r²SCAN predicts that FeCo10B3 (space group Fm-3m) has a highest magnetic moment on any atom of 3.12 μB, a saturation magnetic polarisation Js of 1.47 T, a magnitude of the spin polarization at the Fermi level of 68 % and an E(lowest non-FM order) − E(FM) of 96 meV per magnetic atom.
r²SCAN predicts that MnFeSn (space group P-3m1) has a calculated Eg of 0.00 eV.
HSE06 gives Ca₃CdO₄ (space group No. 44) a total magnetic moment per atom of 0.00 μB/atom.
r²SCAN predicts that Li₂Ag₅Ga (space group No. 55) has a total magnetic moment per atom of 0.00 μB/atom.
G₀W₀@r²SCAN predicts that Sc₂RhGa (space group No. 123) has a G0W0 quasiparticle lifetime of electrons 2 eV above the Fermi level of 6.4 fs, a G₀W₀ IMFP for 2 eV electrons of 1.52 nm, a G₀W₀ IMFP for 5 eV electrons of 0.5 nm, a quasihole lifetime at 2 eV from one-shot GW of 7.0 fs and a hole λ_inel (2 eV, G₀W₀) of 2.9 nm.
r²SCAN+rVV10 gives the (116) surface of SrZnBi2 (space group I4/mmm) a surface formation energy of 0.66 J m⁻².
r²SCAN+U, of the electrons alone, at long wavelengths predicts that Y2Cr3O12 (space group Fddd) has an optical anisotropy Δn of 0.110 and an index of refraction (n) of 1.934.
r²SCAN+rVV10 predicts that Li₂Ca₃Zn₂P₄ (space group No. 12) has an average volume per atom of 19.6 Å³ per atom.